First-principles data

Crystal; Symmetry; Case; Method; Volume [Å³ per atom]
In3Se2S2; C2/m; (001) biaxial strain, ε = -1.5%; LDA; 22.5
zirconium(IV) sulfide (ZrS2); Pbca; -; GFN1-xTB (tight binding); 20.2